Simulation summary

At the DFT (r2SCAN) level, an AgZn₂GaO₄(101) slab [I4̄2m] (outermost layer a half layer of Ag, subsurface O) shows a tensile surface stress τ averaged over in-plane directions of 0.5 N/m. According to DFT (r2SCAN), a Ca₄Pd₄Si₃(001) slab [C2/c] (outermost layer a half layer of Si, subsurface CaPd) has a tensile surface stress τ averaged over in-plane directions of 1.0 N/m. According to DFT (r2SCAN), the (101) surface of YbSb2S4 [Pnma] (ending in S over Sb) has a tensile surface stress τ averaged over in-plane directions of 0.0 N/m. According to DFT (r2SCAN), a TaSn₂(010) slab [Fddd] (outermost layer a half layer of Ta₂Sn₂, subsurface Sn) has a tensile surface stress τ averaged over in-plane directions of 1.2 N/m. At the DFT (r2SCAN) level, a LaCuGe₂(131) slab [Cmcm] (outermost layer Cu, subsurface Ge) shows a tensile surface stress τ averaged over in-plane directions of 1.6 N/m. At the DFT (r2SCAN) level, a CrMnIr₂(111) slab [P4/mmm] (outermost layer CrMnIr₂, subsurface CrMnIr₂) shows a tensile surface stress τ averaged over in-plane directions of 1.4 N/m. According to r2SCAN+rVV10, a BaAuSbTe₃(101̄) slab [P2₁/m] (outermost layer Ba, subsurface Te) has a tensile surface stress τ averaged over in-plane directions of -0.2 N/m. At the DFT (r2SCAN) level, a Zr₆N(0001) slab [P3̄1m] (outermost layer 3 Zr, subsurface N) shows a tensile surface stress τ averaged over in-plane directions of 1.7 N/m. At the r2SCAN+rVV10 level, a Ba₃SiI₂(001) slab [Fddd] (outermost layer a half layer of Ba, subsurface I) shows a tensile surface stress τ averaged over in-plane directions of 0.0 N/m. At the DFT (r2SCAN) level, a MnP-type RhGe(101) slab (outermost layer Ge, subsurface Ge and 2 Rh) shows a tensile surface stress τ averaged over in-plane directions of 2.1 N/m. At the DFT (r2SCAN) level, a stannite Cu₂ZnGeSe₄(001) slab (outermost layer a half layer of Cu, subsurface 2 Se) shows a tensile surface stress τ averaged over in-plane directions of 0.1 N/m. According to DFT (r2SCAN), a CeGa₂(101̄0) slab [P6/mmm] (outermost layer a half layer of Ce, subsurface Ga) has a tensile surface stress τ averaged over in-plane directions of 0.0 N/m. At the DFT (r2SCAN) level, a MnNb₂Se₄(201̄) slab [C2/m] (outermost layer Se, subsurface Se and Nb) shows a tensile surface stress τ averaged over in-plane directions of 1.1 N/m. At the DFT (r2SCAN) level, an Y₃Ag₂Au(100) slab [P4/mmm] (outermost layer a half layer of Y, subsurface Ag₂Au) shows a tensile surface stress τ averaged over in-plane directions of 0.6 N/m. According to DFT (r2SCAN), an A15 Mo₃Ge(110) slab [Pm3̄n] (outermost layer a half layer of Ge, subsurface Mo) has a tensile surface stress τ averaged over in-plane directions of 3.6 N/m. According to r2SCAN+rVV10, a Ba₃BiO(100) slab [Pm3̄m] (outermost layer a half layer of Ba₂O, subsurface BaBi) has a tensile surface stress τ averaged over in-plane directions of 1.3 N/m.